First-principles data

compound & space group & system & method & remark & result & observed \\
\hline
Mg2Si & Fm-3m & - & derived from HSE06, and from the study of doping limits (r2SCAN, against HSE06's band edges) & - & span between the two doping limits 1.54 eV & - \\
rhombohedral Zn2FeGaTi2(PO4)6 & R3 & - & r2SCAN+U & - & volume 11.9 Å³/atom & - \\
monoclinic Ag2CdSnSeS3 & Pc & - & DD-r2SCANH with spin-orbit coupling & - & calculated band gap 1.61 eV & - \\
K2Co3V2O8(OH)2 & C2/m & - & r2SCAN+U & - & energy of formation -1.88 eV/atom & - \\
Sb3AsTe6 & P21/m & (10-2) surface & r2SCAN meta-GGA & - & surface energy 0.07 J/m2 & - \\
tetragonal Nb7Ga24Sb & P4/mmm & (112) surface plane & r2SCAN meta-GGA & perhaps lowered by a distortion & surface energy 0.93 J/m2 & - \\
rhombohedral Fe3Al (triiron aluminide) & R-3m & - & r2SCAN meta-GGA & - & bulk modulus 163 GPa & Fe3Al (Fm-3m): bulk modulus = 136 GPa (298 K, isothermal) \\
L12 TiIr3 & Pm-3m & - & r2SCAN meta-GGA & - & energy of the cheapest swap of two unlike atoms 2.39 eV & - \\
rhombohedral Sr3Pd7B2 & R-3m & - & r2SCAN meta-GGA & - & shear modulus 43 GPa; Young's modulus 112 GPa & - \\
D019 Ti3In & P63/mmc & (0001) surface plane & r2SCAN meta-GGA & - & surface energy 1.86 J/m2 & - \\
HgBeS2 & I-42d & (110) surface & HSE06, as a correction to r2SCAN+rVV10 & - & ionisation energy by HSE06 at the most stable face 6.45 eV; electron affinity by HSE06 3.80 eV & - \\
orthorhombic GaAl4As5 & Imm2 & - & r2SCAN meta-GGA & - & volume 22.9 Å³/atom & - \\
orthorhombic Sc2Pt3Si5 & Cmc21 & (010) surface plane & RPBE & - & adsorption energy of H by RPBE -0.03 eV & - \\
rhombohedral ZrTi4N2 & R-3m & - & r2SCAN meta-GGA & the magnetic order is undecided & largest atomic moment 0.24 μB; magnetisation 0.00 T; size of the spin polarisation at Fermi level 0.00 %; lead of parallel spins over the best other order 0.0 meV per magnetic atom & - \\
rhombohedral Ag2CdSn3Se8 & R-3m & - & r2SCAN+rVV10 & - & shear modulus 16.9 GPa; Young's modulus 46.4 GPa & - \\
hexagonal Hg7Cd4 & P-6m2 & - & r2SCAN meta-GGA & - & volume 24.4 Å³/atom & - \\
triclinic Zr7Re(P2O7)8 & P-1 & - & PBE0 & the magnetic order is undecided & net moment 0.04 μB/atom & - \\
Fe2MnSi & Fm-3m & - & r2SCAN meta-GGA & - & density 7.50 g/cm³; energy above competing phases 85 meV/atom; cohesive energy 4.49 eV/atom; states at Fermi level 0.58 per eV per atom & - \\
AgHgGaS3 & Cm & - & r2SCAN meta-GGA & - & net moment 0.00 μB/atom & - \\
monoclinic Ac3SnSe2 & C2/c & - & r2SCAN+rVV10 & - & net moment 0.00 μB/atom & - \\
monoclinic RuSi31B16P16 & C2 & - & r2SCAN meta-GGA & - & energy of formation -0.19 eV/atom & - \\
ε1-copper germanide & Pmmn & - & r2SCAN meta-GGA & 44% if the elements aren't told apart & share of the equilibrium shape on its main form of face 28 % & - \\
rhombohedral Mo3C2 & R-3c & - & DFT (PBEsol) & - & density 9.02 g/cm³; energy above competing phases 65 meV/atom; states at Fermi level 0.76 per eV per atom & - \\
tetragonal Nb3Si & I-4 & Mg in an interstitial position (Mg_i) & r2SCAN meta-GGA & - & binding energy of one added Mg atom -4.11 eV; voltage for one added Mg atom -2.06 V; volume that one added Mg atom takes up 18.1 Å³; change of the cell's net moment with one Mg atom added 0.00 μB & - \\